First-principles data

Q: What does HSE06 give for ScAuO$_2$ [P6$_3$/mmc]?
A: The computed E$_g$ is 3.01 eV.

Task: estimate the HSE06 result for SnNi$_6$Zr [P4/mmm].
Answer: computed E$_g$ 0.00 eV

Task: estimate the r2SCAN result for Nb$_3$Ho$_2$Ge$_4$ [Pnma] (remark: 4f levels left out).
Answer: computed E$_g$ 0.00 eV

Q: What does r2SCAN give for Ta2NiZn3 [P63/mmc]?
A: The computed E$_g$ is 0.00 eV.

Q: What does HSE06 give for MgMnAlS4 [Imma]?
A: The computed E$_g$ is 0.00 eV.

Q: What does r2SCAN give for Ga$_3$AgCs$_2$F$_{12}$ [R-3m]?
A: The computed E$_g$ is 3.35 eV.

Q: What does HSE06 give for Fe$_2$CeSi$_2$ [I4/mmm]?
A: The computed E$_g$ is 0.00 eV.

Q: What does HSE06 give for CaTlRbCl$_4$ [I4mm]?
A: The computed E$_g$ is 5.48 eV.

Task: estimate the HSE06 result for Cu2MoSe4 [I-42m].
Answer: computed E$_g$ 1.53 eV

Q: What does r2SCAN give for GaAl2Ge [R3m]?
A: The computed E$_g$ is 0.00 eV.

Q: What does HSE06 give for Y4U2O11 [C2]?
A: The computed E$_g$ is 3.05 eV.

Q: What does HSE06 give for orthorhombic Ca2Si [Pnma]?
A: The computed E$_g$ is 0.71 eV.
When it is measured, the band gap is 0.9 eV (298 K).

Task: estimate the HSE06 result for V6O11 [Cmcm].
Answer: computed E$_g$ 0.86 eV

Task: estimate the HSE06 result for ZnCr2F12 [P-1].
Answer: computed E$_g$ 2.75 eV

Q: What does HSE06 give for Ba$_5$P$_8$ [C2/m]?
A: The computed E$_g$ is 1.47 eV.

Task: estimate the r2SCAN result for Ni$_6$TaTi [P-6m2].
Answer: computed E$_g$ 0.00 eV

Task: estimate the HSE06 result for ScY$_3$C$_2$Se$_2$ [P3m1].
Answer: computed E$_g$ 0.42 eV

Task: estimate the r2SCAN+rVV10 result for HfAgRbTeSe$_2$ [P2$_1$/m].
Answer: computed E$_g$ 0.13 eV

Q: What does HSE06 give for Gd$_2$Si$_2$O$_7$ [C2/m]?
A: The computed E$_g$ is 6.39 eV.

Q: What does HSE06 give for Rb$_5$IO$_6$ [C2/m]?
A: The computed E$_g$ is 3.19 eV.

Q: What does r2SCAN give for La2InGa2 [P4/mbm]?
A: The computed E$_g$ is 0.00 eV.

Q: What does r2SCAN+U give for CuAcKO$_3$ [C2/m]?
A: The computed E$_g$ is 1.67 eV.

Task: estimate the HSE06 result for C14H8N6S2 [P-1].
Answer: computed E$_g$ 3.48 eV

Q: What does HSE06 give for TeSe$_2$ [R-3m]?
A: The computed E$_g$ is 0.38 eV.

Task: estimate the HSE06 result for SnLa$_6$O$_{12}$ [P-1].
Answer: computed E$_g$ 0.22 eV

Q: What does HSE06 give for MnKF$_6$ [P-1]?
A: The computed E$_g$ is 1.88 eV.

Q: What does HSE06 give for SnCuLa [F-43m]?
A: The computed E$_g$ is 0.00 eV.

Q: What does HSE06 give for YMgAlS4 [Imma]?
A: The computed E$_g$ is 2.14 eV.

Task: estimate the HSE06 result for MoK$_2$RbO$_4$ [Fmm2].
Answer: computed E$_g$ 2.15 eV

Q: What does HSE06 give for KAgBr6 [P-1]?
A: The computed E$_g$ is 2.03 eV.

Q: What does HSE06 give for C$_{11}$H$_{10}$O$_5$ [P2$_1$]?
A: The computed E$_g$ is 4.24 eV.

Task: estimate the HSE06 result for CuAgCl$_4$ [C2/c].
Answer: computed E$_g$ 1.53 eV